## rhombohedral AsF4Na [No. 166]
PET-MAD-S 1.6+D3(BJ) (machine-learned potential) results
mean atomic volume: 12.4 A^3/atom

## CoNiGeSi [P21/m], -3% biaxial strain in the (001) plane
PBEsol results
mean atomic volume: 11.9 A^3/atom